Task: estimate the r2SCAN + Landauer transport result for C at the (11-23)[1-100] symmetric tilt grain boundary in hcp Ru (solute in interstitial positions, 3.63 per nm² of boundary area) (remark: this method missed its lab check on pure metals' clean boundaries; may not be converged).
Answer: specific resistance added to the clean boundary's -0.040 fΩ m², specific resistance 0.609 fΩ m², mean electron reflection probability 51.5 % and Landauer conductance per area 0.8448 ×10¹⁵ S/m²

Q: What does rev-vdW-DF2//r2SCAN+rVV10 give for the etch step (*O)2SiF2 + CH3F(g) → (*O)SiF3 + *OCH3 (CH3F breaking the Si-O back bond; once the site has reacted with 1 HF) on (101) surface of α-cristobalite SiO2 with 4.9 fluorine atoms per square nanometer (1.63 nm² supercell) (remark: r2SCAN+rVV10 missed its lab check on barriers)?
A: The activation barrier (from the adsorbed state) is 2.46 eV, the transition-state energy (relative to the separated reactants) is 2.22 eV, the reverse barrier is 2.51 eV and the overall barrier (largest rise from any state to a later one) is 2.46 eV.

Task: estimate the DD-r2SCAN result for the point defect Hf_Y in cubic yttrium sesquioxide (Ia-3, cubic) (energetically preferred configuration in each charge state) (remark: the supercell may bias an open shell's anisotropy; not checked against measurements).
Answer: lowest principal value of the elastic dipole (positive if it expands the crystal) (charge 0) -7.3 eV, middle principal value of the elastic dipole (positive if it expands the crystal) (charge 0) -4.9 eV and highest principal value of the elastic dipole (positive if it expands the crystal) (charge 0) -2.8 eV

Task: estimate the B2GP-PLYP-D3(BJ)//ωB97X-D3(BJ) result for the gas-phase dissociative ionization e⁻ + AlMe2(NEtMe) → AlMe2 + NEtMe⁺ (rearranged) + 2 e⁻ (remark: not checked against measurements).
Answer: thermochemical threshold energy at 0 K 9.22 eV